At the DFT (PBEsol) level, the (100) surface of TbRh2B2C in I4/mmm (5.6 Å film) shows a surface energy of 2.22 J/m².